Simulation summary

1. Cl-modified NiAl(110) (4.3 Cl nm⁻² added to the bare surface), recoil ejection of Al from the surface, kick along the outward normal to the Al atom, which has 6 Al-Ni, 4 Al-Al and 1 Al-Cl bonds to the surface and lies 1.92 Å below the highest atom, 0.92 nm² cell at 0 K: r²SCAN (remark: not checked against measurements) unrelaxed removal energy of neutral Al (all atoms fixed) 5.84 eV
2. wurtzite AlN [No. 186], Mg(Al)–Be(Al) center, in its lowest form at each charge: r²SCAN (remark: not checked against measurements) defect relaxation volume in charge state -1 at E_F = E_VBM 0.7 Å3, relaxation volume ΔV_rel of the -1 charge state, Fermi energy at the conduction band edge -6.0 Å3, change in formation energy per unit tensile biaxial strain in the (001) plane for charge state -1 with the Fermi level at the valence band maximum -166 meV/%, strain sensitivity of the defect formation energy under [100] uniaxial tensile stress, signed minimum over orientations (q = -1, Fermi level at VBM) -60 meV/%, max. dE_f/dε over orientations (uniaxial stress ∥ [100], tensile ε > 0, q = -1, E_F = E_VBM) -57 meV/%
3. Sc(Me-amd)3 adsorbed on Sc/Si-terminated ScSi(010) (axes c < a < b), Me-amd: N,N'-dimethylacetamidinate: rev-vdW-DF2 longest intra-adsorbate C-C bond length 1.51 Å
4. the reaction HfBr2* + H* → HfBr* + HBr* on Hf/N-terminated HfN(100): RPBE//rev-vdW-DF2 (remark: a lower path, on which other bonds change too, may exist; freeing the products takes more than this barrier; a reactant or product has no intact minimum) reaction barrier referenced to the separately adsorbed reactants 3.32 eV
5. fluorinated m-HfO2(001) with 7.6 bridging F/nm², Si atom (bonded to 3 H and Si; 2.1 Å above the adsorbate-free surface's top heavy atom) of intact adsorbed Si2H6, coverage 0.95 per nm²: PBEsol ΔSCF on r2SCAN+rVV10 geometries (remark: not checked against measurements; one of several forms of this termination; the surface is metastable, as it has a lower form) Si 2p3/2 BE shift (reference: Si attached to Si and 3 H in Si2H6 vapor) -0.38 eV
6. amorphous indium gallium oxide with an atomic In:Ga ratio of 3:1, In atom (bonded to 5 O and 1 H; to 6 O without the defect; 1.94 Å from the defect) at interstitial H (charge -1; as H on metal; nearest metals In at 1.9 Å, In at 1.9 Å, In at 2.4 Å, In at 3.1 Å and In at 3.2 Å): r²SCAN (remark: not checked against measurements; a learned potential made the glass; usually not the lowest form at this charge; without the cell's charged background, about 0.2 eV higher per unit of positive charge; with the core hole its sign may differ) initial-state In 1s core-level shift (CLS) from the mean In binding energy in the defect-free film -0.46 eV, defect-induced initial-state shift in the In 1s binding energy of the same atom -0.17 eV
7. cubic La2O3 [No. 206], Pd(i) center: r²SCAN (remark: the spin is unsure; a lower state may be missing) N_unpaired (q = +4) 0.0, N_unpaired (q = +3) 1, N_unpaired (q = +2) 0.0, N_unpaired (q = 0) 0.0, N_unpaired (q = -3) 1, local magnetic moment on the Pd atom in charge state +3, within its PAW sphere 0.47 Bohr magnetons
8. a-InGaZnO4 obtained at a quenching rate of 3 K ps⁻¹, O atom (bonded to 3 Ga; 3.31 Å from the defect) at an O vacancy (charge +2; the missing O was bonded to 1 In and 1 Ga; nearest metals In at 2.3 Å, Zn at 2.9 Å, Ga at 3.1 Å, In at 3.2 Å and In at 3.3 Å): r²SCAN (remark: not checked against measurements; a learned potential made the glass; includes a lasting rearrangement of the glass; without the cell's charged background, about 0.2 eV higher per unit of positive charge; with the core hole its sign may differ) initial-state O 1s core-level shift (CLS) from the mean O binding energy in the defect-free film 0.26 eV, defect-induced initial-state shift in the O 1s binding energy of the same atom 0.02 eV
9. amorphous Ta3N5, reaction Ta-N + H2 → Ta-H + H-N of one molecule with one Ta-N bond, at one 2.18 Å bond picked as typical, with the attacked Ta bonded to 6 N, and the leaving N to 3 Ta at angles of 92° and 95° to the bond: transition-state theory on r2SCAN+rVV10 (remark: not checked against measurements; a learned potential made the glass; the search is unsure in glasses with a metal; includes the molecule's move from another atom, where it may react more easily; the attacked bond doesn't fully break; no tunnelling or back reaction) log10(k/s⁻¹) at 400 °C, with the molecule already next to the bond 9.0, log10(k/s⁻¹) at 900 °C, with the molecule already next to the bond 10.7
10. amorphous In-Zn oxide (In:Zn = 1:2), In atom (bonded to 6 O; 2.59 Å from the defect) at interstitial H (charge -1; as a hydroxyl; nearest metals In at 2.5 Å, In at 2.6 Å, In at 2.8 Å, In at 2.9 Å and In at 3.3 Å): r²SCAN (remark: such values missed their lab check, which had only other elements; a learned potential made the glass; metals trap two of the electrons, and in HSE06 such forms are almost never as stable as charge +1; includes a lasting rearrangement of the glass; the sign means little, as η is near 1) nuclear quadrupole interaction constant C_Q(¹¹⁵In) -157 MHz, electric field gradient asymmetry parameter 0.93
11. reactant complex of the gas-phase ligand exchange ScCl3 + Si(CH3)3(N(CH3)2) → Sc(N(CH3)2)Cl2 + SiCl(CH3)3, singlet: ωB97X-D3(BJ) d(Sc–Cl) for the bond broken by the reaction 2.31 Å, Mayer bond order (MBO) of the Sc–Cl bond cleaved during the reaction 0.99, d(Si–N) for the bond broken by the reaction 1.82 Å, Mayer bond order (MBO) of the Si–N bond cleaved during the reaction 0.77, Sc–N separation for the bond created by the reaction 2.22 Å, scandium-nitrogen bond order from Mayer analysis for the bond that the reaction forms 0.45
12. rutile O2Sn [No. 136], Ni(Sn) center, charge -2, spin 1, about D2h symmetry, nucleus: Ni with 6 O at 2.08 to 2.09 Å, part of the defect and with the most spin: HSE06 (remark: transition-metal guests' couplings missed their lab check; the orbital term is left out, and may be large) ⁶¹Ni anisotropic hyperfine interaction constant b (A_∥ = a + 2b) -3.80 MHz